[r²SCAN with HSE06 band edges] ordered Hf0.875Ti0.125O2 (P1), Dy on the Hf site (Dy(Hf)), at (0.97, 0.99, 0.49), Wyckoff 1a: no-phonon line energy for electron trapping by the defect in charge state 0 = 3.90 eV, E_rel (e⁻ capture at q = 0) = 1.22 eV, mean phonon energy of the q → q − 1 electron-capture transition with q = 0 = 55 meV, HR factor S, lower limit (e⁻ capture, charge state 0) = 22.1, classical nonradiative multiphonon (NMP) barrier for electron capture in charge state 0 = 1.47 eV, photoluminescence peak energy for radiative recombination of a conduction-band electron with the defect in charge state 0 = 2.68 eV
[r²SCAN with HSE06 band edges] BaBiSbO6 (P-31c), N on the O site (N(O)): ZPL (h⁺ capture at q = -1) = 2.41 eV, reorganisation energy λ for hole capture by a centre of charge -1 = 0.70 eV, average phonon energy ⟨ħω⟩ for hole trapping at a defect of charge -1 = 40 meV, lower-bound Huang-Rhys factor for capture of a hole by the defect with charge -1 = 17.3, classical hole capture barrier (q = -1) = 1.04 eV, photoluminescence peak energy for radiative recombination of a valence-band hole with the defect in charge state -1 = 1.71 eV
[r²SCAN+rVV10 with HSE06 band edges] RhSF (P3m1), N on the S site (N(S)): ZPL (h⁺ capture at q = -1) = 1.59 eV, reorganisation energy λ for hole capture by a centre of charge -1 = 0.46 eV, average phonon energy ⟨ħω⟩ for hole trapping at a defect of charge -1 = 53 meV, lower-bound Huang-Rhys factor for capture of a hole by the defect with charge -1 = 8.7, classical hole capture barrier (q = -1) = 0.70 eV, photoluminescence peak energy for radiative recombination of a valence-band hole with the defect in charge state -1 = 1.13 eV
[r²SCAN with HSE06 band edges] ordered Ga1.5Al0.5O3 (R-3), interstitial O (O(i)): ZPL (h⁺ capture at q = -2) = 3.16 eV, reorganisation energy λ for hole capture by a centre of charge -2 = 1.51 eV, average phonon energy ⟨ħω⟩ for hole trapping at a defect of charge -2 = 44 meV, classical hole capture barrier (q = -2) = 0.45 eV, photoluminescence peak energy for radiative recombination of a valence-band hole with the defect in charge state -2 = 1.65 eV, emission FWHM at room temperature for hole capture in charge state -2 = 0.73 eV